HISS predicts that Tl2MgFCl3 [Immm] has a computed minimum direct band gap of 3.857 eV.

SOGGA11-X gives the barium nitride BaN6 [P21/m] a computed minimum direct band gap of 6.845 eV.